| Crystal | Symmetry | Theory | Voigt–Reuss–Hill shear modulus [GPa] | Polycrystalline Young's modulus (Hill) [GPa] | Single-crystal elastic constant C11 [GPa] | Single-crystal elastic constant C12 [GPa] | Single-crystal elastic constant C13 [GPa] | Single-crystal elastic constant C33 [GPa] |
|---|---|---|---|---|---|---|---|---|
| LaAgGa | P63/mmc | PET-OMat-S (machine-learned potential) | 22.25 | 58.91 | 118.7 | 53.30 | 37.48 | 55.10 |